First-principles data

compound	space group	case	functional	remark	result	expt.
Pt7Pd	Fm-3m	-	LDA	doubtful: it includes the strain energy of another functional's geometry	enthalpy of formation 0.0 eV/atom	-
Zr6GeSi	P-6m2	-	PET-OMAD-S (machine-learned potential)	-	minimum optical phonon frequency ω_min at the Γ point (imaginary modes negative) 60.48 cm^-1	-
BaSr2CaMg4Co4Cd8	I4/mmm	-	r2SCAN	-	D_calc 5.419 g/cm^3; avg. NN distance r_NN 2.659 Å; lattice parameter along the a axis 7.098 Å; c lattice constant 19.28 Å; ⟨d⟩ from the Cd site to its 2 NNs 2.519 Å	-
Zr10CrW	P-1	-1.6% biaxial strain in the (001) plane	HISS	-	density of states within about 0.4 eV of the Fermi energy 0.916 states/eV per atom	-
chalcopyrite silver gallium sulfide	I-42d	-	PBEsol	-	harmonic average of the effective mass of holes over crystal directions 0.352 mₑ	-
TiSnSSe3	Cm	-	r2SCAN+rVV10	-	lattice parameter along the a axis 13.84 Å; unit-cell parameter b 3.627 Å; c lattice constant 6.499 Å; D_calc 4.999 g/cm^3; avg. NN distance r_NN 2.555 Å; lattice angle β of the conventional cell 117.5 deg	-
Ba2AgAuTe2F2	P-4m2	-	PBEsol	doubtful	average electronic part of the relative permittivity 7.763; n_∞ (orientational average) 2.786	-
Si2CGe	Cm	+1.5% biaxial strain in the (001) plane	r2SCAN	-	volume per atom 15 Å3/atom	-
BaCaRuGaO6	F-43m	-	SCAN	not the ground state; doubtful: it includes the strain energy of another functional's geometry	enthalpy of formation -2.3 eV/atom	-
HfTaNbWC4	Cm	-	SCAN+rVV10	-	density of states within about 0.2 eV of the Fermi energy 0.297 states/eV per atom	-
C12H14N4O2	P21/c	at 1.5 GPa	r2SCANh	-	theoretical VBM–CBM gap 4.0 eV	-
MnSi	Pm-3m	-	r2SCAN	-	enthalpy of formation -0.1 eV/atom	MnSi (P213): formation enthalpy = -0.312 eV/atom
ZrCo5	F-43m	-1.2% uniaxial strain along [111]	LDA	-	net spin moment 1.0 Bohr magnetons per atom	-
scandium bismuthide	Pm-3m	-	HSE06	doubtful: it includes the strain energy of another functional's geometry	enthalpy of formation -0.5 eV/atom	-
Pt5Cu7	Cm	+3% biaxial strain in the (001) plane, other dimensions held	CHGNet 0.3.0 (machine-learned potential)	-	elastic strain energy 25.53 meV per atom; mean in-plane stress σ_∥ (positive = tensile) 9.200 GPa	-
Ca2ScBiSn2O9	Cmmm	-	MS2	doubtful: it includes the strain energy of another functional's geometry	enthalpy of formation -2.3 eV/atom	-
MnPtPd2	P4/mmm	-	PBEsol	-	net spin moment 1.0 Bohr magnetons per atom	-
rutile magnesium fluoride	-	+1% biaxial strain in the (110) plane	GW (G0W0@PBEsol)	-	theoretical VBM–CBM gap 11.3 eV	unstrained MgF2 (P42/mnm): optical gap = 11.8 eV (single crystal)
Nb2MoAu2	I4/mmm	-	MS-PBEl	-	enthalpy of formation -0.2 eV/atom	-
K2HfTaO6	P4/mmm	-	r2SCAN	-	minimum optical phonon frequency ω_min at the Γ point (imaginary modes negative) 31.20 cm^-1	-
Hg2STe	R3m	-	LDA	-	density of states within about 0.2 eV of the Fermi energy 0.094 states/eV per atom	-
FeCoNi2	Imm2	-	PBEsol	-	density of states within about 0.2 eV of the Fermi energy 0.976 states/eV per atom; average Fermi velocity 2.896 10⁵ m/s; spin polarisation in the vicinity of the Fermi level -66.66 %; maximum site-projected spin moment 2.499 μB	-
In6N4PAs	P3m1	at 6 GPa	r2SCAN	-	lattice parameter along the a axis 3.671 Å; c lattice constant 18.49 Å; D_calc 6.549 g/cm^3; avg. NN distance r_NN 2.203 Å; d_min(N–first shell) 2.125 Å; longest center-to-vertex distance in the N coordination polyhedron 2.202 Å	-
CdGa4P4Se	Cm	-	r2SCAN	-	theoretical E_g^dir 1.671 eV	-